Task: estimate the HISS result for a (100)-oriented Cu₂ZnAl₂ surface (space group Pmmn, orthorhombic) (6.1 Å film).
Answer: density of states within about 0.2 eV of the Fermi energy 0.280 states/eV per atom

Q: What does rVV10 give for an atomically thin sheet of TiSn₂S₂Se₄ (space group C2/m, monoclinic) (2 layers)?
A: The work function φ is 6.0 eV.

Task: estimate the PBEsol result for Ba4N2FBr (space group C2/m).
Answer: V/N 25 Å³/atom

Task: estimate the PBEsol result for the neutral point defect Auᵢ in RbAuS₂O₈ (space group P1̄, triclinic) (36-atom cell).
Answer: computed widest band gap in the vicinity of the Fermi level 2.016 eV and computed HOMO-LUMO energy gap ΔEHL 0.406 eV

Task: estimate the HISS+SOC result for a (100)-oriented In₂AlAs₂Sb surface (space group I4̄m2, tetragonal) (8.6 Å film).
Answer: E_vac − E_CBM 3.8 eV

Task: estimate the mBEEF result for AgHg2InSe2S2 (space group Fmm2).
Answer: V/N 27 Å³/atom

Q: What does PBEsol give for AgPS (space group Pnma, orthorhombic)?
A: The formation energy from the elements is -0.1 eV atom⁻¹.

Task: estimate the HSE06 result for a (11-20) film of RbBS2 (about 8 Å thick).
Answer: computed Eg 3.8 eV

Q: What does PET-MAD-S 1.6 (machine-learned potential) give for the neutral point defect Ga_Zr in ZrGaSe (space group P4/nmm, tetragonal) (24-atom cell, from the pure elements)?
A: The formation energy E_f is 3.9 eV.

Task: estimate the optPBE-vdW result for the point defect Sb_Te (next to 2 Cd, 1 Mg and 1 Zn) in Mg₂CdZnTe₄ (space group Cm, monoclinic) (1 in 16) (remark: doubtful).
Answer: total spin magnetic moment of the cell 0.111 μ_B and largest on-site spin moment 0.024 μ_B

Q: What does TASK give for the point defect Si_Ge (8-fold site) in Sr₅Ge₃ (space group I4/mcm, tetragonal) (1 in 12)?
A: The density of states within about 0.4 eV of the Fermi energy is 0.239 states/eV per atom.

Q: What does HISS give for SrMg₆Au₄ (space group P6̄m2, hexagonal)?
A: The density of states within about 0.4 eV of the Fermi energy is 0.372 states/eV per atom.

Task: estimate the HISS result for the (100) surface of Pt5NiGeSi2 (space group I-4m2) (7.8 Å film).
Answer: computed Eg 0.0 eV

Q: What does evGW0@r²SCAN give for Th2S3-type Ti₂O₃?
A: The computed widest band gap in the vicinity of the Fermi level is 1.696 eV and the computed HOMO-LUMO energy gap ΔEHL is 0.781 eV.
When Ti2O3 (corundum, R-3c) is measured, the band gap is 0.1 eV (approximate, low-temperature insulating phase).

Task: estimate the vdW-DF-C09 result for Ba substituting for Cs in Cs2PdHgCl6 (space group I4/mmm) (1 in 6).
Answer: computed widest band gap in the vicinity of the Fermi level 0.717 eV and computed HOMO-LUMO energy gap ΔEHL 0.000 eV

Q: What does r2SCAN give for the point defect W_Nb in Nb₃Rh (space group Pm3̄n, cubic) (1 in 24)?
A: The ΔE_sub is 0.6 eV.